formula & system & theory & remark & transition-state energy relative to the gas-phase reactant [eV] \\
\hline
the reaction MoOCl4* → MoCl4* + O* on Mo(110) precovered with 5.3 NH per nm² & 1.12 nm² cell & rev-vdW-DF2 & this method missed its lab check on clean surfaces' barriers; the layer rearranges into a higher form than its reference, and a lower one may exist; any barrier to entering the layer is left out & -5.61 \\